formula & system & method & result \\
\hline
Zn_6 cluster adsorbed on Cu(111) & lowest-energy 3D or upright configuration & r2SCAN+rVV10 & min. d(Zn–Zn), intracluster 2.47 Å; d$_{min}$(Cu_surf) 2.40 Å; sum of the Bader charges of the cluster atoms 0.62 e; net Hirshfeld spin moment of the cluster 0.0 Bohr magnetons; cluster adhesion energy referenced to the unrelaxed gas-phase cluster in its supported shape (positive means bound) 8.21 eV \\
Zn3 adsorbed on single-layer 1T-SnS$_2$ & lowest-energy 3D or upright configuration & r2SCAN+rVV10 & min. d(Zn–Zn), intracluster 2.37 Å; d$_{min}$(S_surf) 2.37 Å; sum of the Bader charges of the cluster atoms 1.20 e; net Hirshfeld spin moment of the cluster 0.0 Bohr magnetons; cluster adhesion energy referenced to the unrelaxed gas-phase cluster in its supported shape (positive means bound) 2.61 eV \\